Calculated properties

An O atom (neighbours In at 2.14 Å (which has 4 O), In at 2.16 Å (5 O), In at 2.24 Å (5 O), In at 2.43 Å (6 O); 3.0 Å from the defect) at an O vacancy (charge +1; the missing O was bonded to 3 In; nearest metals In at 1.8 Å, In at 2.3 Å, In at 3.4 Å, In at 3.6 Å and In at 3.7 Å) in amorphous In-Zn-O with In:Zn = 2:1 was studied in LAK on r2SCAN geometries (remark: a learned potential made the glass; it may ionize in a larger cell; this form is never the stable one in HSE06), where its net s spin on the atom (in its PAW sphere) equals 0.007 electrons and its net p spin on the atom (in its PAW sphere) equals 0.064 electrons.

Within a collision-limit estimate on ωB97M(2)//PBE0-D3(BJ), the gas-phase reaction Cu(acac)(NH3) → Cu(acac) + NH3 (acac: acetylacetonato) (remark: not checked against measurements) is found to have a log10 of an upper bound on the high-pressure rate constant in s⁻¹ (200 °C) of 3.3, a log10 of an upper bound on the high-pressure rate constant in s⁻¹ (300 °C) of 5.6 and a log10 of an upper bound on the high-pressure rate constant in s⁻¹ (400 °C) of 7.3.

An O atom (bonded to 2 Ga and 1 Zn; 3.04 Å from the defect) at an O vacancy holding one H (charge -1; as H on metal; the missing O was bonded to 2 Ga and 2 Zn; nearest metals Ga at 1.5 Å, Ga at 1.6 Å, Zn at 1.9 Å, Zn at 2.4 Å and Zn at 2.9 Å) in amorphous Ga-Zn-O with Ga:Zn = 1:1 was studied in HSE06 on r2SCAN geometries (remark: such values missed their lab check; a learned potential made the glass; metals trap two of the electrons, and in HSE06 such forms are almost never as stable as charge +1), where its quadrupole coupling C_Q of ¹⁷O equals 5.35 MHz.

Within PBE0-D3(BJ), the gas-phase reaction NbOCl3 → NbCl3 + O (remark: not checked against measurements) is found to have a reaction enthalpy at 298 K of 711.0 kJ/mol and a reaction entropy at 298 K and 1 bar of 162 J/(mol K).

Within RPBE//rev-vdW-DF2, the reaction Pt(CH3)3Cp(g) + SiH2I2(g) → PtSi(s) + CpH(g) + 3/2 C2H4(g) + H2(g) + 2 HI(g) (remark: this method missed its lab check, putting depositions too far uphill) is found to have an electronic reaction energy of -0.01 eV, a reaction free energy with each gas at 1 bar (200 °C) of -2.43 eV, a reaction free energy with each gas at 1 bar (300 °C) of -2.86 eV and a reaction free energy with each gas at 1 bar (400 °C) of -3.29 eV.

An O atom (bonded to 4 Zn; 3.19 Å from the defect) at an O vacancy (charge +2; the missing O was bonded to 4 Zn; nearest metals Zn at 1.9 Å, Zn at 2.0 Å, Zn at 2.1 Å, Zn at 2.5 Å and Zn at 2.9 Å) in amorphous In-Zn-O with In:Zn = 1:5 was studied in LAK on r2SCAN geometries (remark: such values missed their lab check; a learned potential made the glass), where its quadrupole coupling C_Q of ¹⁷O equals -3.02 MHz.

Within ωB97M-V/SMD//B3LYP-D4 with 12 explicit outer waters, ReO₂(O₂)(OH)(H₂O) + H₂O₂ = ReO₃(HO₂)(H₂O₂)(H₂O) (aqueous) (ligand, in any protonation state: peroxide) (remark: not checked against measurements, and ωB97M-V/SMD's mean absolute error on binding constants is 1.8 log units; a species may have a lower form; a species often fell apart among outer waters) is found to have a log10 of the equilibrium constant at 25 °C of 1.6 and a standard Gibbs energy of reaction at 25 °C of -9.1 kJ/mol.

Within rev-vdW-DF2//r2SCAN+rVV10, the reaction O-H* + MoO2Cl2 → O-MoO2Cl* + HCl at a full inhibitor layer of hexamethyldisilazane (bound by SiMe3(NHSiMe3) + H* → SiC3H9* + SiC3H11N; 2.7 per nm²) on amorphous Al₂O₃ film surface with an areal OH density of 7.2/nm² (slab cell with a surface area of 1.11 nm²) (remark: not checked against measurements; one patch of a glass that a learned potential made; the slab has a lower form) is found to have a reaction energy (from the separated reactants to the separated products) of 0.39 eV.

A Zn atom (neighbours O at 1.88, 1.95, 2.00 and 2.02 Å; nearest metal Ga at 2.56 Å; 3.62 Å from the defect) at an O vacancy holding one H (charge 0; as H on metal; the missing O was bonded to 1 Ga and 2 Zn; nearest metals Zn at 1.4 Å, Zn at 2.0 Å, Ga at 2.6 Å, Ga at 3.2 Å and Zn at 3.5 Å) in amorphous Ga-Zn oxide (Ga:Zn = 1:2) was studied in LAK on r2SCAN geometries (remark: a learned potential made the glass; this form is never the stable one in HSE06), where its net s spin on the atom (in its PAW sphere) equals -0.002 electrons, its net p spin on the atom (in its PAW sphere) equals -0.003 electrons and its net d spin on the atom (in its PAW sphere) equals 0.000 electrons.

Within rev-vdW-DF2, the Si-terminated tetragonal MoSi₂(112) surface with one Si atom at 4.4 Å depth replaced by In is found to have a height of In above the clean surface's top atoms of -4.28 Å, a displacement of In from the lattice site of 0.09 Å, a distance from In to the nearest Si of 2.67 Å, a distance from In to the nearest Mo of 2.69 Å, a Bader charge of In of 0.23 e and a largest displacement of a host atom of 0.18 Å.

An O atom (bonded to 1 In and 2 Zn; 3.92 Å from the defect) at interstitial H (charge +1; as a hydroxyl; nearest metals In at 2.5 Å, In at 2.7 Å, In at 2.7 Å, Zn at 2.8 Å and Zn at 2.9 Å) in amorphous In-Zn-O with In:Zn = 1:1 was studied in HSE06 on r2SCAN geometries (remark: such values missed their lab check; a learned potential made the glass; includes a lasting rearrangement of the glass), where its quadrupole coupling C_Q of ¹⁷O equals 4.61 MHz.

Within rev-vdW-DF2, the loss of one H atom from adsorbed CH₃C(O)CHC(CH₂)O to the Rh(111) surface, leaving CH₂C(O)CHC(CH₂)O* and H* is found to have a C-H distance in the transition state (breaking bond) of 1.44 Å, a magnitude of the transition state's imaginary frequency (rigid slab) of 763 cm-1, a net Bader charge on the adsorbate in the transition state of -0.72 e and a zero-point correction to the forward barrier of -0.15 eV.